DFT results

crystal  space group  case  functional  remark  result
ZnBaS2O8  #147  neutral S interstitial, 36 atoms per supercell  GW (G0W0 from r2SCAN)  -  calculated largest gap near EF 6.494 eV; calculated E_gap (HOMO-LUMO) 6.494 eV
AuCaSb  #186  -  PBEsol  -  softest optical mode frequency at q = 0 (negative if unstable) 52.38 1/cm
Ca3Au9Sn2  C2/m  neutral He interstitial, 28-atom cell  SG4  -  electronic DOS in a window of about ±0.4 eV centered on the Fermi energy 0.356 states/eV per atom
Zn2HgS3  #25  neutral Zn vacancy defect (site 1 of 3), 48-atom cell, μi = μi(pure element)  r2SCAN+SOC  -  energy of formation 3.96 eV
Zr2SiGeO8  #119  -  BLYP  -  V/N 12.1 A^3/atom
wolframite-type GaTaO4  P2/c  (010) surface, 16.7 Å film  r²SCAN  -  conduction band minimum below the vacuum level 4.06 eV
AuPd2Ba(11-20) slab  #166  4.6 Å thick layer  HISS  -  electron work function 3.62 eV
VCrTlI6  #149  -  MACE-MPA-0 (machine-learned potential)  without LO-TO splitting  highest-frequency Γ mode without LO–TO splitting 206 1/cm
BiBa4TeO  #11  neutral Bi vacancy defect, 28-atom cell, μi = μi(pure element)  PET-OMat-S (machine-learned potential)  -  energy of formation 2.95 eV
Ni3Mg2O8  #12  Cl replacing O (next to 1 Mg and 2 Ni), site fraction 1/16  r2SCAN+rVV10  -  ΔE_sub 1.26 eV
AgSbS2  Pnma  Pb substituting for Sb, 1 in 8  PET-OMAD-S (machine-learned potential)  -  ΔE_sub -0.03 eV
HfAs  #160  neutral Hf vacancy defect (site 1 of 2), 28 atoms per supercell  PBEsol  -  electronic DOS in a window of about ±0.4 eV centered on the Fermi energy 0.385 states/eV per atom
Zn6TiSc2(10-10) slab  #191  19.2 Å thick layer  PBEsol  -  electronic DOS in a window of about ±0.2 eV centered on the Fermi energy 0.824 states/eV per atom; spin polarisation of the electronic states near the Fermi level -2.03 %; largest local magnetic moment (spin contribution) 0.295 μ_B
Ru2Ta(001) slab  #141  6.0 Å thick layer  PBEsol  -  electron work function 4.94 eV
Zn2SnMgO4(010) slab  #8  5.0 Å thick layer  HSE06  doubtful: it includes the strain energy of another functional's geometry  surface energy γ 0.50 J/m^2
Ba2SrAl2As4  C2/m  (010) surface, 4.2 Å film  HSE12s  -  calculated Eg (direct) 1.774 eV
niobium(II) oxide (NbO)  #221  Si replacing Nb, site fraction 1/12  PBEsol  -  cell length a 4.187 Å; mean distance between the dopant and its 4 nearest neighbours 2.134 Å; ΔV/V (per-atom volumes) -0.318 %
CoCuS2(11-20) slab  #166  14.9 Å thick layer  PBEsol+U  doubtful: it includes the strain energy of another functional's geometry  surface energy γ 0.84 J/m^2
NiFeMn2  #119  -  r²SCAN  doubtful  V/N 12.9 A^3/atom
Ta5VPt2  P-4m2  -  AM05  -  net magnetization 0.04 μB/atom
ZnVO3  Cmcm  -  HSE06  -  calculated band gap 3.71 eV
HgAg2GeS2Se2  #5  Ga replacing Hg, site fraction 1/4  r²SCAN  doubtful  cell spin magnetic moment 0.223 μ_B; largest local magnetic moment (spin contribution) 0.023 μ_B
BiY6Se5  #12  -  r2SCAN+SOC  -  electronic DOS in a window of about ±0.4 eV centered on the Fermi energy 0.449 states/eV per atom
Ti3CN2  Cmcm  -  r²SCAN  -  electronic DOS in a window of about ±0.4 eV centered on the Fermi energy 0.346 states/eV per atom
TiMnFe2Ir2Al2  P-4m2  neutral Ir-on-Fe antisite, 32-atom cell  r²SCAN  doubtful  electronic DOS in a window of about ±0.4 eV centered on the Fermi energy 0.492 states/eV per atom; spin polarisation of the electronic states near the Fermi level -16.82 %; cell spin magnetic moment 26.53 μ_B; largest local magnetic moment (spin contribution) 3.606 μ_B
strontium indium oxide (SrIn2O4)  #11  -  r²SCAN  -  lowest photon energy hν with α ≥ 10 μm⁻¹ 3.922 eV; optical reflectance for 589 nm light 11.06 %; refractive index at 589 nm 1.996; 589 nm extinction coefficient 0.000; refractive index at 193 nm 2.109; 193 nm extinction coefficient 0.633
CuNi2Co4  #156  -  SevenNet-0 (machine-learned potential)  -  VRH shear modulus G 55.82 GPa; Young's modulus (Voigt–Reuss–Hill average) 149.0 GPa; elastic stiffness c11 242.9 GPa; elastic stiffness c12 131.1 GPa; elastic stiffness c13 82.44 GPa; elastic stiffness c33 276.4 GPa
Ga2NP(110) slab  #26  6.1 Å thick layer  HISS  -  calculated Eg (direct) 3.249 eV
Li3Ag2Cu  Amm2  -  AM05  doubtful: it includes the strain energy of another functional's geometry  formation energy -0.05 eV per atom
Pt5AlSn  P4/mmm  neutral Sn-on-Pt antisite (12-fold site), 28-atom cell  r²SCAN  -  mean radial shift ⟨Δr⟩ of the defect's first neighbours (negative if inward) 0.027 Å; maximum displacement of a host atom from its unrelaxed position 0.163 Å
CaIrIn2  Cmcm  (010) surface, 10.4 Å film  HSE06  -  electron work function 2.70 eV
orthorhombic beryllium silicon nitride  -  -  evGW0@r2SCAN  -  calculated largest gap near EF 6.878 eV; calculated E_gap (HOMO-LUMO) 6.878 eV